Computed values

Fe7Mn (space group I4/mmm, no. 139) by r2SCAN -> highest mode slope 2.5 cm-1/GPa, highest mode Gruneisen parameter 1.44, least Gruneisen parameter of modes from 50 cm-1 1.3, bulk modulus 165 GPa